{"formula": "wurtzite ZnO", "sg": "P63mc", "case": "Mn on Zn's site, in its lowest form at each charge", "xc": "HSE06", "remark": "not checked against measurements", "lowest principal value of the elastic dipole (positive if it expands the crystal) (charge +1, Fermi level at the valence band top) [eV]": -0.9, "middle principal value of the elastic dipole (positive if it expands the crystal) (charge +1, Fermi level at the valence band top) [eV]": 2.3, "highest principal value of the elastic dipole (positive if it expands the crystal) (charge +1, Fermi level at the valence band top) [eV]": 4.5}